Calculated properties

crystal; space group; system; expt.; theory; remark; result
Cs2PdH6; Fm-3m, #225; -; -; WC; -; atomic volume 19.5 A^3/atom
Sc4GaC2Bi; P-6m2, #187; -; -; DFT (LDA); -; atomic volume 17.1 A^3/atom
LaNi4Ag; F-43m, #216; -; -; RPA@r2SCAN; -; formation energy from the elements -0.16 eV atom⁻¹
HgTe; P3221; -3.6% uniaxial strain along [0001]; -; LAK; -; "median ħω of optical transitions 3.355 eV; strain-induced change in total energy 3.155 meV per atom; axial stress under uniaxial loading (tensile positive) -0.686 GPa"
titanium diselenide; Pnma, #62; -; -; r2SCAN+rVV10; -; "density of states N(E) averaged over approximately EF ± 0.4 eV 0.245 states/eV per atom; relative energy E_rel (reference: R-3m structure) 60.76 meV per atom"
PbCdSe2; P63mc, #186; -4.5% uniaxial deformation along [11-20], cell otherwise fixed; -; DFT-PBEsol; -; electron effective mass m* 0.24 m₀
Sc2Zr3Co2; C2/m, #12; at 3 GPa; -; PET-OMat-S (machine-learned potential); -; atomic volume 19.0 A^3/atom
CoPtNi3Al3; Amm2, #38; -; -; DFT (LDA); doubtful: it includes the strain energy of another functional's geometry; formation energy from the elements -0.57 eV atom⁻¹
BaAu2SnSeS3; P1, #1; -; -; HISS; -; calculated band gap 2.08 eV
Pb5Te2I6; C2/m, #12; -; -; r2SCAN+rVV10; -; mean distance between the tellurium site and the 4 closest atoms 3.086 angstrom
Sr2SeI2; R-3m, #166; -; -; BEEF-vdW; -; "direction-averaged hole mass mh (harmonic mean) 1.008 m₀; VRH shear modulus G 7.55 GPa; VRH Young's modulus 19.20 GPa; C11 35.52 GPa; C12 9.25 GPa"
Ta3Mn7FeAl; P3m1, #156; -; -; DFT-PBEsol; -; formation energy from the elements -0.29 eV atom⁻¹
ZnTe; P6422; at 2 GPa; ZnTe (cubic, F-43m) at ambient pressure: band gap = 2.26 eV (300 K); DFT-r2SCAN; -; calculated band gap 1.11 eV
ordered InAs0.25P0.25Sb0.5; I-4, #82; [001], [110] shear strain component = +2.25%; -; DFT-r2SCAN; -; "strain-induced change in total energy 1.733 meV per atom; shear stress τ 0.798 GPa"
Sc3CoPt2; P4/mmm, #123; under biaxial strain of -0.75% in the (001) plane; -; SCAN; -; density of states N(E) averaged over approximately EF ± 0.2 eV 0.409 states/eV per atom
HfWCSi; R3m, #160; at 5 GPa; -; DFT-PBEsol; -; atomic volume 13.7 A^3/atom
ordered Sn1.5Si0.5C3; R3m, #160; -; -; r2SCAN+rVV10; -; formation energy from the elements 1.28 eV atom⁻¹
Cs2KHS2O8; C2/m, #12; -; -; evGW0@r2SCAN; -; calculated direct band gap 8.638 eV
zircon-type ZrSiO4; -; -; bulk modulus = 227 GPa (zircon, single crystal, linear P-V fit, static compression XRD); DFT-r2SCAN; -; bulk modulus 227 GPa
Rb2KAg3Sb2; R-3m; +1% biaxial strain in the (10-10) plane; -; DFT-r2SCAN; -; strain along the (10-10) plane normal -1.103 %
C3H20N4O10; Fmm2, #42; at 4 GPa; -; rVV10; -; lowest ω_opt(Γ) (< 0 if imaginary) 60.70 cm⁻¹
CoPd2; Immm, #71; under biaxial strain of +0.75% in the (001) plane; -; MS-B86bl; -; calculated band gap 0.00 eV
TiIrCoPt; F-43m, #216; -; -; optPBE-vdW; without LO-TO splitting; maximum zone-center phonon frequency (no LO-TO splitting) 169 cm⁻¹
Bi2AlS4Cl; C2/m, #12; -; -; PET-OMAD-S (machine-learned potential); -; "VRH shear modulus G 21.81 GPa; VRH Young's modulus 53.32 GPa; Poisson's ratio (Voigt–Reuss–Hill average) 0.222; isotropic aggregate VP 3.272 km s⁻¹; aggregate shear-wave velocity VS 1.955 km s⁻¹; Debye temperature ΘD from the average sound velocity 229.4 K"
HfMn3Zn8; P3m1, #156; -; -; DFT-PBEsol; -; total magnetic moment per atom 0.72 μB/atom
C5H8Se3; C2/c, #15; -; -; r2SCAN+D3(BJ); -; calculated direct band gap 1.956 eV
Ga6IrTeSe; P-62c, #190; -; -; DFT-r2SCAN; -; calculated band gap 0.00 eV
ordered Ge0.75Si0.25C; P-6m2, #187; +2% [11-20] uniaxial strain; -; r2SCAN+rVV10; -; atomic volume 15.3 A^3/atom
Nb2Ni7; C2/m; -; -; MACE-MPA-0 (machine-learned potential); without LO-TO splitting; maximum zone-center phonon frequency (no LO-TO splitting) 384 cm⁻¹
Fe2PtPd4Ni5; Pm; +1.5% biaxial strain in the (001) plane; -; EAM (force field); -; atomic volume 12.9 A^3/atom
Y3ScO6; R-3, #148; under biaxial strain of +0.75% in the (10-10) plane; -; DFT-PBEsol; -; electron effective mass m* 0.55 m₀
MnRh5Cu2; I4/mmm, #139; -; -; DFT-PBEsol; -; atomic volume 12.8 A^3/atom